Simulation summary

When rhombohedral zirconium(IV) selenide [R-3m, No. 166] is calculated with HSE06, the calculated band gap Eg is 0.89 eV. In the lab, ZrSe2 (P-3m1) shows a band gap of 1.2 eV.

When tetragonal PtCoNi2Si2 [P4mm, No. 99] is calculated with HSE06 (remark: doubtful: a missing or small moment may come from starting with too little spin, or none), the ΔEf is -0.46 eV atom⁻¹.

We ran GAM on Al2SnTe [I-42d] and found that its B0 is 36 GPa.

When tetragonal CaLiBi [I4/mmm, No. 139] (on the lattice of CaMgBi) is calculated with HSE06, the near-Fermi-level density of states (DOS, window half-width ≈ 0.2 eV) is 0.182 states/eV per atom.

When orthorhombic NbAsS [Immm, No. 71] is calculated with r2SCAN (remark: without LO-TO splitting), the highest Γ-point phonon frequency is 313 cm^-1.

We ran r2SCAN on tetragonal ScB4N5 [I-4m2, No. 119] and found that its mean atomic volume is 7.2 Å³/atom.

When tetragonal Ga7As6P [I-4m2, No. 119] is calculated with PET-MAD-S 1.6+D3(BJ) (machine-learned potential), the minimum optical phonon frequency ω_min at the Γ point (imaginary modes negative) is 49.12 cm^-1, the average κL at 300 K is 28.03 W m-1 K-1, the phonon thermal conductivity perpendicular to the c-axis at 300 K is 32.11 W m-1 K-1 and the average κL at 300 K (isotopically pure) is 28.55 W m-1 K-1.

We ran SevenNet-l3i5 (machine-learned potential) on Tl4GeBi2S [I-42m] and found that its Hill shear modulus is 4.40 GPa, its VRH Young's modulus is 12.69 GPa, its C11 is 40.25 GPa, its C12 is 31.54 GPa, its C13 is 37.84 GPa and its C33 is 49.51 GPa.